First-principles data

The (001) surface of MnP-type IrSi (Pnma) (6.3 Å film) was studied in LDA (remark: doubtful: it includes the strain energy of another functional's geometry), where its surface energy equals 2.7 J/m2.
Within SCAN, CsK3 (Fm-3m) is found to have a density of states within about 0.4 eV of the Fermi level of 0.837 states/eV per atom.